First-principles data

## a-InGaZnO4 (cooling rate 3 K/ps), O atom (neighbours Ga at 1.86 Å (which has 4 O), Ga at 1.88 Å (4 O), Ga at 1.88 Å (4 O)), sample 3, generated by quenching, no defect introduced
r2SCAN ΔSCF results
remark: not checked against measurements; a learned potential made the glass
ΔE_B(O 1s) with respect to the pristine-film O average: 0.97 eV

## silanol-terminated α-quartz SiO2(0001) slab (geminal SiOH: 9.7 nm⁻²), O atom (bonded to C and Al; accepting an H bond from O) of intact adsorbed AlMe2(OiPr), adsorption density 0.70 nm⁻²
r2SCAN ΔSCF on r2SCAN+rVV10 geometries results
remark: not checked against measurements
shift in oxygen 1s binding energy from that of oxygen bonded to carbon and aluminum in dimethylaluminium isopropoxide vapour: -0.24 eV
initial-state part of the O 1s shift (relative to O bonded to C and Al in gaseous AlMe2(OiPr)): 0.50 eV
final-state (screening) part of the O 1s shift (relative to O bonded to C and Al in gaseous AlMe2(OiPr)): -0.74 eV

## SiO2/Si(001) (model 2), O atom (bonded to 1 H at 0.98 Å and 2 Si at 1.77 to 1.78 Å; bonded to the added H; 4.8 Å into the amorphous SiO2 from the interface) at interstitial H (charge +1; 5.4 Å into the amorphous SiO2 from the interface) in a stack
r2SCAN ΔSCF on HSE06 geometries results
remark: atoms' shifts narrowly missed their lab check; one small model of the interface; a final state kept from drawing electrons into an empty level
E_B − ⟨E_B⟩ for O 1s (average taken inside the amorphous SiO2 without the defect): 3.97 eV

## m-HfO2(001)/a-SiO2 heterostructure, O atom (bonded to 3 Hf at 2.04 to 2.09 Å; 5.9 Å into the monoclinic HfO2 from the interface) in a stack
HSE06 ΔSCF results
remark: atoms' shifts narrowly missed their lab check; one small model of the interface
O 1s core-level shift (CLS) referenced to the mean binding energy within the m-HfO2 layer: -0.09 eV

## amorphous In-Ga-Zn-O (In:Ga:Zn = 2:2:1), O atom (neighbours Ga at 1.83 Å (which has 4 O), Ga at 1.87 Å (4 O), In at 2.32 Å (6 O)), sample 1, generated by quenching, no defect introduced
r2SCAN ΔSCF results
remark: not checked against measurements; a learned potential made the glass
ΔE_B(O 1s) with respect to the pristine-film O average: 0.01 eV

## bare Mo(110) slab, O atom (bonded to 3 Mo of the surface) of the adsorbed product of the step OH* → O* + H* (earlier: OH is adsorbed alone), adsorption density 0.89 nm⁻²
r2SCAN ΔSCF on r2SCAN+rVV10 geometries results
remark: not checked against measurements; the product may have lower forms
O 1s binding energy shift relative to O bonded to 2 H in gas-phase H2O, with the work function of the adsorbate-free surface added: -4.99 eV
initial-state component of the O 1s XPS chemical shift with respect to O coordinated by 2 H in gaseous H2O, after addition of the adsorbate-free substrate's work function: 1.09 eV
core-hole relaxation component of the oxygen 1s binding energy shift relative to O bonded to 2 H in an isolated H2O molecule, vacuum-aligned by adding the work function of the adsorbate-free slab: -6.08 eV

## amorphous In-Ga-Zn-O (In:Ga:Zn = 10:1:1), O atom (of those within 4 Å) whose 1s level changes most at an O vacancy (charge 0)
r2SCAN ΔSCF results
remark: not checked against measurements; a learned potential made the glass; most sites may ionize in a larger cell; some sites include a lasting rearrangement of the glass
ΔE_B(O 1s) relative to the O average in the defect-free film (mean of 14 sites): 0.09 eV
E_b(O 1s, lowest of 14 sites) − E_b(O 1s, defect-free film mean): -0.57 eV
O 1s core-level binding energy shift relative to the O average in the defect-free film (maximum over 14 sites): 0.55 eV
site-to-site variation (1σ) in the O 1s core-level shift across 14 sites: 0.40 eV
mean O 1s binding-energy shift of the 3 sites coordinated by 2 In and 1 Ga, referenced to the mean for O in the defect-free film: 0.37 eV
avg. ΔBE(O 1s) (5 sites bonded to 4 In, vs. mean O BE of the defect-free film): 0.02 eV

## non-crystalline Al2O3 layer over a non-crystalline InGaZn4O7 underlayer, O atom (bonded to 1 Al at 1.71 Å and 2 Zn at 1.90 to 1.93 Å; 4.3 Å from the defect's centre; 0.1 Å into the amorphous Al2O3 from the interface) at an O vacancy with 2 N in place of 2 O beside it (charge 0; 1.3 Å into the amorphous Al2O3 from the interface) in a stack
HSE06 ΔSCF results
remark: atoms' shifts narrowly missed their lab check; one small model of the interface; includes a wider rearrangement of the stack; atoms move off their sites
O 1s BE shift vs. the same atom without the defect: 0.03 eV

## non-crystalline In2O3, O atom (of those within 4 Å) whose 1s level changes most at an O vacancy (charge 0)
LAK ΔSCF on r2SCAN geometries results
remark: not checked against measurements; a learned potential made the glass; most sites may ionize in a larger cell; some sites aren't minima in HSE06; some sites include a lasting rearrangement of the glass
ΔE_B(O 1s) relative to the O average in the defect-free film (mean of 12 sites): 0.06 eV
E_b(O 1s, lowest of 12 sites) − E_b(O 1s, defect-free film mean): -0.33 eV
O 1s core-level binding energy shift relative to the O average in the defect-free film (maximum over 12 sites): 0.44 eV
site-to-site variation (1σ) in the O 1s core-level shift across 12 sites: 0.29 eV
avg. ΔBE(O 1s) (5 sites bonded to 3 In, vs. mean O BE of the defect-free film): -0.03 eV
avg. ΔBE(O 1s) (7 sites bonded to 4 In, vs. mean O BE of the defect-free film): 0.13 eV

## amorphous HfO2 on amorphous Al2O3, O atom (bonded to 3 Hf at 2.03 to 2.12 Å; 2.8 Å from the defect's centre; 5.8 Å into the amorphous HfO2 from the interface) at interstitial H (charge -1; 4.2 Å into the amorphous HfO2 from the interface) in a stack
r2SCAN ΔSCF on HSE06 geometries results
remark: atoms' shifts narrowly missed their lab check; one small model of the interface; includes a wider rearrangement of the stack
O 1s BE shift vs. the same atom without the defect: -0.12 eV

## non-crystalline Ga2O3, O atom (neighbours Ga at 1.92 Å (which has 5 O), Ga at 1.94 Å (6 O), Ga at 1.96 Å (5 O); 3.09 Å from the defect) at an O vacancy holding one H (charge +1; as H on metal; the missing O was bonded to 3 Ga; nearest metals Ga at 1.7 Å, Ga at 1.8 Å, Ga at 2.4 Å, Ga at 3.0 Å and Ga at 3.1 Å)
HSE06 ΔSCF on r2SCAN geometries results
remark: not checked against measurements; a learned potential made the glass; includes a lasting rearrangement of the glass; without the cell's charged background, about 0.2 eV higher per unit of positive charge
ΔE_B(O 1s) with respect to the pristine-film O average: -1.06 eV

## m-hafnium dioxide, F_O–H_i pair, charge 0, on the O site with 3 Hf at 2.04 to 2.14 Å, atom: O with 4 Hf at 2.07 to 2.27 Å, 3.9 Å from the defect
PBEsol ΔSCF on r2SCAN geometries results
remark: such values missed their lab check
O 1s binding energy shift with respect to the corresponding site in the pristine bulk: 0.26 eV
ΔE_B(O 1s) relative to the perfect-crystal O site average: 0.50 eV